Calculated properties

1. hydroxylated α-Al2O3(0001), with 15.3 bridging OH per nm², Al atom (in C4H10AlO4; bonded to 2 O, and to 3 O of the surface) of the adsorbed product of the step O-AlMe(OiPr)* + O3 → O-Al(OiPr)(OOOMe)* (earlier: AlMe2(OiPr) monomer binds at O-H and loses Me as CH4), coverage 0.73 per nm²: HSE06 ΔSCF on r2SCAN+rVV10 geometries (remark: not checked against measurements; the product may have lower forms) core-level Al 2p3/2 binding-energy shift (relative to Al bonded to O and 2 C in gaseous AlMe2(OiPr)) -1.63 eV
2. (0001) surface of β-Si3N4 with OH and NH coverages of 6.0 and 6.0 nm⁻², Al atom (bonded to 2 C and Cl, and to O of the surface) of intact adsorbed AlMe2Cl, surface concentration Γ = 0.67 nm⁻²: r2SCAN ΔSCF on r2SCAN+rVV10 geometries (remark: not checked against measurements; the surface is metastable, as it has a lower form; a bond of the surface opens) core-level Al 2p3/2 binding-energy shift (relative to Al bonded to 2 C and Cl in gaseous AlMe2Cl) -2.42 eV, initial-state part of the Al 2p3/2 shift (relative to Al bonded to 2 C and Cl in gaseous AlMe2Cl) -1.31 eV, final-state (screening) part of the Al 2p3/2 shift (relative to Al bonded to 2 C and Cl in gaseous AlMe2Cl) -1.11 eV
3. dehydrated a-SiO2 (strained, exposed Si sites, 1.4 free OH nm⁻²), Al atom (bonded to 3 C, and to O of the surface) of intact adsorbed AlEt3, surface concentration Γ = 0.69 nm⁻²: HSE06 ΔSCF on r2SCAN+rVV10 geometries (remark: not checked against measurements; one small patch, and a learned potential made the glass; the surface is metastable, as it has a lower form; at best metastable, as a reacted form is lower) core-level Al 2p3/2 binding-energy shift (relative to Al bonded to 3 C in gaseous AlEt3) -1.29 eV
4. bare AlN (10-10) substrate, surface Al atom (bonded to 3 N, and to N of the adsorbate; 0.1 Å above the adsorbate-free surface's top heavy atom; one of 3 alike) beside reacted Hf(NEtMe)4 (split into C9H24HfN3 (on Al and N) and C3H8N (on Al)), surface concentration Γ = 0.59 nm⁻²: PBEsol ΔSCF on r2SCAN+rVV10 geometries (remark: its lab check passed, but had no case like this; other products may be lower) core-level Al 2p3/2 binding-energy shift (relative to the substrate's own line) 0.39 eV
5. Si(100)-(2×1) with two F atoms per dimer, one at each end, Al atom (in C4H10Al; bonded to 2 C, and to 2 F of the surface) of reacted AlEt3 (split into C4H10AlF (with F from the slab, on F) and C2H5 (on Si)), surface concentration Γ = 0.85 nm⁻²: PBEsol ΔSCF on r2SCAN+rVV10 geometries (remark: not checked against measurements; other products may be lower) core-level Al 2p3/2 binding-energy shift (relative to Al bonded to 3 C in gaseous AlEt3) 0.43 eV
6. bare Si0.5Ge0.5(100), with buckled dimers (p(2×2)), Al atom (bonded to 3 Cl, and to Ge of the surface) of intact adsorbed AlCl3, coverage 0.82 per nm²: PBEsol ΔSCF on r2SCAN+rVV10 geometries (remark: not checked against measurements; one random arrangement of the alloy) core-level Al 2p3/2 binding-energy shift (relative to Al bonded to 3 Cl in gaseous AlCl3) -3.25 eV
7. hydroxylated m-HfO2(-111) with 2.3 terminal OH, 2.3 bridging OH and 2.3 H2O per nm², Al atom (in C4H10AlO; bonded to O and C, and to 2 O of the surface) of the adsorbed product of the step O-H* + AlMe2(OiPr) → O-AlMe(OiPr)* + CH4, surface concentration Γ = 0.76 nm⁻²: PBEsol ΔSCF on r2SCAN+rVV10 geometries (remark: not checked against measurements; the product may have lower forms) core-level Al 2p3/2 binding-energy shift (relative to Al bonded to O and 2 C in gaseous AlMe2(OiPr)) -0.71 eV
8. hydroxylated wurtzite ZnO(10-10) with 3.0 on-top OH, 3.0 μ-OH and 3.0 H2O per square nanometre, Al atom (in C4H10AlO; bonded to O and C, and to 2 O of the surface) of the adsorbed product of the step O-H* + AlMe2(OiPr) → O-AlMe(OiPr)* + CH4, surface concentration Γ = 0.75 nm⁻²: r2SCAN ΔSCF on r2SCAN+rVV10 geometries (remark: not checked against measurements; the product may have lower forms) core-level Al 2p3/2 binding-energy shift (relative to Al bonded to O and 2 C in gaseous AlMe2(OiPr)) -1.22 eV, initial-state part of the Al 2p3/2 shift (relative to Al bonded to O and 2 C in gaseous AlMe2(OiPr)) -0.24 eV, final-state (screening) part of the Al 2p3/2 shift (relative to Al bonded to O and 2 C in gaseous AlMe2(OiPr)) -0.98 eV
9. bare anatase TiO2(101), Al atom (bonded to 3 Cl, and to O of the surface) of intact adsorbed AlCl3, coverage 0.86 per nm²: HSE06 ΔSCF on r2SCAN+rVV10 geometries (remark: not checked against measurements) core-level Al 2p3/2 binding-energy shift (relative to Al bonded to 3 Cl in gaseous AlCl3) -2.44 eV
10. clean Ir(111), Al atom (in C4H10AlO; bonded to O and C, and to 2 Ir of the surface) of the adsorbed product of the step AlMe2(OiPr) → AlMe(OiPr)* + Me*, surface concentration Γ = 0.98 nm⁻²: RPBE ΔSCF on r2SCAN+rVV10 geometries (remark: not checked against measurements; the product may have lower forms) core-level Al 2p3/2 binding-energy shift (relative to Al bonded to O and 2 C in gaseous AlMe2(OiPr), after adding the adsorbate-free surface's work function) -1.49 eV
11. clean Cu(111), Al atom (bonded to C and 2 Cl, and to 3 Cu of the surface) of intact adsorbed AlMeCl2, surface concentration Γ = 1.14 nm⁻²: r2SCAN ΔSCF on r2SCAN+rVV10 geometries (remark: not checked against measurements) core-level Al 2p3/2 binding-energy shift (relative to Al bonded to C and 2 Cl in gaseous AlMeCl2, after adding the adsorbate-free surface's work function) -3.38 eV, initial-state part of the Al 2p3/2 shift (relative to Al bonded to C and 2 Cl in gaseous AlMeCl2, after adding the adsorbate-free surface's work function) -0.42 eV, final-state (screening) part of the Al 2p3/2 shift (relative to Al bonded to C and 2 Cl in gaseous AlMeCl2, after adding the adsorbate-free surface's work function) -2.96 eV
12. adsorbate-free Ge(100) with buckled Ge-Ge dimers in a p(2×2) arrangement, Al atom (bonded to 3 C, and to 2 Ge of the surface) of intact adsorbed AlMe3, surface concentration Γ = 0.78 nm⁻²: HSE06 ΔSCF on r2SCAN+rVV10 geometries (remark: not checked against measurements; at best metastable, as a reacted form is lower) core-level Al 2p3/2 binding-energy shift (relative to Al bonded to 3 C in gaseous AlMe3) -0.94 eV
13. clean Co(0001), Al atom (in CH3Al; bonded to C, and to 3 Co of the surface) of reacted AlMeCl2 (split into CH3Al (on Co) and 2 × Cl (on Co)), surface concentration Γ = 1.19 nm⁻²: PBEsol ΔSCF on r2SCAN+rVV10 geometries (remark: not checked against measurements; other products may be lower) core-level Al 2p3/2 binding-energy shift (relative to Al bonded to C and 2 Cl in gaseous AlMeCl2, after adding the adsorbate-free surface's work function) -3.75 eV
14. amorphous Ta2O5 surface at a coverage of 4.7 OH per nm², Al atom (in C3H8AlO2; bonded to 2 O, and to 2 O of the surface) of the adsorbed product of the step O-AlMe(OiPr)* + H2O → O-Al(OH)(OiPr)* + CH4 (earlier: AlMe2(OiPr) monomer binds at O-H and loses Me as CH4), surface concentration Γ = 0.79 nm⁻²: r2SCAN ΔSCF on r2SCAN+rVV10 geometries (remark: not checked against measurements; one small patch, and a learned potential made the glass; the surface is metastable, as it has a lower form; the product may have lower forms) core-level Al 2p3/2 binding-energy shift (relative to Al bonded to O and 2 C in gaseous AlMe2(OiPr)) -0.87 eV, initial-state part of the Al 2p3/2 shift (relative to Al bonded to O and 2 C in gaseous AlMe2(OiPr)) 0.09 eV, final-state (screening) part of the Al 2p3/2 shift (relative to Al bonded to O and 2 C in gaseous AlMe2(OiPr)) -0.96 eV